Task: estimate the BLYP result for CuPt-type Ga2AsSb.
Answer: density of states within about 0.4 eV of the Fermi level 0.046 states/eV per atom

Task: estimate the PBE result for the point defect Ga_Li in Li2Sn5 (P4/mbm, No. 127) (1/8 substitution) (remark: doubtful).
Answer: density of states within about 0.4 eV of the Fermi level 0.381 states/eV per atom

Q: What does r2SCAN give for TiBiRu2O6 (R3, No. 146) (remark: doubtful)?
A: The density of states within about 0.4 eV of the Fermi level is 0.374 states/eV per atom and the spin polarisation near the Fermi level is -70.58 %.

Task: estimate the LDA result for Si4C3Ge (Pmm2, No. 25).
Answer: density of states within about 0.4 eV of the Fermi level 0.113 states/eV per atom

Q: What does LAK give for the neutral point defect Mg_i in magnesium plumbide (P-3m1, No. 164) (calculated in a cell of 27 atoms)?
A: The density of states within about 0.4 eV of the Fermi level is 0.376 states/eV per atom.

Task: estimate the PW91 result for the neutral point defect H_i in TaMoN2 (P3m1, No. 156) (calculated in a cell of 32 atoms).
Answer: density of states within about 0.4 eV of the Fermi level 0.312 states/eV per atom

Task: estimate the PBEsol result for AgTeSe2 (I4/mmm, No. 139) (remark: doubtful).
Answer: density of states within about 0.4 eV of the Fermi level 0.462 states/eV per atom

Q: What does PBE give for Ti3NbN4 (R-3m, No. 166)?
A: The density of states within about 0.4 eV of the Fermi level is 0.393 states/eV per atom.

Task: estimate the SCAN result for EuAgAs (P63/mmc) (remark: doubtful).
Answer: density of states within about 0.4 eV of the Fermi level 0.748 states/eV per atom and spin polarisation near the Fermi level 95.01 %

Q: What does LDA give for WVS2Se2 (P3m1, No. 156)?
A: The density of states within about 0.4 eV of the Fermi level is 0.353 states/eV per atom, the spin polarisation near the Fermi level is -10.26 % and the largest spin moment on one atom is 0.770 μB.

Q: What does r2SCAN give for Ge3C (Cm)?
A: The density of states within about 0.4 eV of the Fermi level is 0.099 states/eV per atom.

Q: What does PBEsol give for a neutral H interstitial in TiGeSi (Fdd2) (36-atom cell)?
A: The density of states within about 0.4 eV of the Fermi level is 0.331 states/eV per atom.

Task: estimate the PBE+D3(BJ) result for the point defect P_Ge in SnGe (R-3m, No. 166) (with 12.5% phosphorus).
Answer: density of states within about 0.4 eV of the Fermi level 0.166 states/eV per atom

Task: estimate the SCAN result for the neutral point defect V_N (next to 4 Sc and 2 Ti) in ScTiN2 (Pmmn, No. 59) (calculated in a cell of 32 atoms).
Answer: density of states within about 0.4 eV of the Fermi level 0.306 states/eV per atom

Q: What does PBE give for the point defect P_C in TiTaC2 (R-3m, No. 166) (1/14 substitution)?
A: The density of states within about 0.4 eV of the Fermi level is 0.310 states/eV per atom.

Task: estimate the MS2 result for C15 yttrium dialuminide (remark: doubtful).
Answer: density of states within about 0.4 eV of the Fermi level 0.459 states/eV per atom

Q: What does PBEsol give for YNbSi4 (C2, No. 5) (remark: doubtful: the average over energy may be far from the value at the Fermi level itself, and can even change the other way)?
A: The density of states within about 0.4 eV of the Fermi level is 0.276 states/eV per atom.

Q: What does PBE give for the neutral point defect Hf_Ti in Hf3TiN4 (Pm-3m, No. 221) (calculated in a cell of 32 atoms)?
A: The density of states within about 0.4 eV of the Fermi level is 0.341 states/eV per atom.

Task: estimate the LDA result for C15 YIr2.
Answer: density of states within about 0.4 eV of the Fermi level 0.765 states/eV per atom

Q: What does PBE give for Bi substituting for Te in Cd3Se2Te (P-3m1) (1 in 4)?
A: The density of states within about 0.4 eV of the Fermi level is 0.256 states/eV per atom.

Task: estimate the LAK result for the point defect La_Ba in BaTi2As2O (P4/mmm, No. 123) (1/4 substitution).
Answer: density of states within about 0.4 eV of the Fermi level 0.554 states/eV per atom

Task: estimate the r2SCAN+rVV10+SOC result for the point defect Pt_Pd in PdNiSi2 (P2_1/m, No. 11) (1/8 substitution).
Answer: density of states within about 0.4 eV of the Fermi level 0.310 states/eV per atom

Task: estimate the GFN1-xTB (tight binding) result for MoSi4C5 (P3m1, No. 156).
Answer: density of states within about 0.4 eV of the Fermi level 0.316 states/eV per atom

Task: estimate the r2SCAN result for Ir substituting for Pt (12-fold site) in Pt5HgP (P4/mmm) (1 in 20).
Answer: density of states within about 0.4 eV of the Fermi level 0.509 states/eV per atom

Task: estimate the PBE result for the point defect Zn_Co in C15 TaCo2 (Fd-3m, No. 227) (1/16 substitution).
Answer: density of states within about 0.4 eV of the Fermi level 1.389 states/eV per atom, spin polarisation near the Fermi level -6.08 % and largest spin moment on one atom 0.204 μB

Task: estimate the r2SCAN result for YPt5 (P6/mmm, No. 191).
Answer: density of states within about 0.4 eV of the Fermi level 0.632 states/eV per atom

Q: What does PBEsol give for the neutral point defect V_Ni in Cu7Ni (Fm-3m, No. 225) (calculated in a cell of 32 atoms)?
A: The density of states within about 0.4 eV of the Fermi level is 0.385 states/eV per atom.

Q: What does r2SCAN give for the point defect O_N (next to 2 Nb, 3 Ta and 1 Ti) in TiTa2Nb2N5 (C2/m, No. 12) (with 5% oxygen)?
A: The density of states within about 0.4 eV of the Fermi level is 0.342 states/eV per atom.

Q: What does PBEsol give for the neutral point defect V_Zn in Cu2ZnPbS4 (I-4, No. 82) (calculated in a cell of 32 atoms)?
A: The density of states within about 0.4 eV of the Fermi level is 0.392 states/eV per atom.

Q: What does PBEsol give for the point defect Bi_Ge (next to 2 C) in Ge3Si2C (Imm2, No. 44) (with 16.7% bismuth)?
A: The density of states within about 0.4 eV of the Fermi level is 0.161 states/eV per atom.

Q: What does rVV10 give for Ta2Mo2SSe7 (P3m1, No. 156)?
A: The density of states within about 0.4 eV of the Fermi level is 0.365 states/eV per atom.

Task: estimate the LDA result for SrAg4Sb2 (R-3m, No. 166).
Answer: density of states within about 0.4 eV of the Fermi level 0.155 states/eV per atom